DFT results

formula & space group & functional & volume per atom [Å³ per atom] \\
\hline
TaRuRhCu & Pmmm & MACE-MPA-0 (machine-learned potential) & 14 \\